Computed values

[DFT (r2SCAN)] Mn5Co6Ge (Immm): largest atomic magnetic moment = 3.09 Bohr magnetons, magnetisation μ0M = 1.78 T, magnitude of the spin polarization at the Fermi level = 99 %, lowest energy among non-FM spin configurations, referenced to FM = 51 meV per magnetic atom